First-principles data

Formula  System  Method  Remark  N-H bond length (charge state 0) [Å]  Harmonic N-H stretch wavenumber (charge state 0) [cm-1]  Anharmonic N-H stretch wavenumber (charge state 0) [cm-1]  Harmonic N-D stretch wavenumber (charge state 0) [cm-1]  Anharmonic N-D stretch wavenumber (charge state 0) [cm-1]
O vacancy with added NH near the interface of amorphous HfO₂ on single-layer WS₂  1.1 Å into the amorphous HfO2 from interface 1  r2SCAN+rVV10  one site in one model; this method missed its lab check  1.014  3517  3364  2570  2488